Si(100)-(2×1), with one H on each dimer atom versus amorphous SiO2 with 4.1 OH per nm², initial uptake of MoO2Br2 with no inhibitor, precursor at 10 Pa | transition-state theory on rev-vdW-DF2//r²SCAN+rVV10 (no better than guessing on published processes) (remark: this method missed its lab check on sticking probabilities; first steps on ideal surfaces, not a film's selectivity; one patch of a glass that a learned potential made; the limits are for a further step that takes 1 s or no time; the slab has a lower form; this approach missed its lab check on selectivity) | lower-bound log10 uptake selectivity (rate on H-terminated Si over rate on SiO2) at 250 °C -6.6 | lower-bound log10 uptake selectivity (rate on H-terminated Si over rate on SiO2) at 400 °C -5.9 | lower-bound log10 uptake selectivity (rate on H-terminated Si over rate on SiO2) at 550 °C -7.0 | upper limit at 250 °C of log10(uptake rate on H-terminated Si / uptake rate on SiO2) -2.0 | upper limit at 400 °C of log10(uptake rate on H-terminated Si / uptake rate on SiO2) -1.4 | upper limit at 550 °C of log10(uptake rate on H-terminated Si / uptake rate on SiO2) -1.1